reaction CH3C(CH2)CHC(CH2)(CH3)O* → dmpd* + O* on Ru(10-15), dmpd: 2,4-dimethylpentadienyl by optB88-vdW//rev-vdW-DF2 (remark: not checked against measurements) → surface reaction energy ΔE, each adsorbate in its own cell -1.83 eV
surface reaction NH3(ads) → NH2(ads) + H(ads) on Cp-covered Mo(110) (1.7 Cp nm⁻²), surface cell area 1.75 nm² by r2SCAN+rVV10//rev-vdW-DF2 (remark: not checked against measurements) → surface reaction energy ΔE, each adsorbate in its own cell -1.02 eV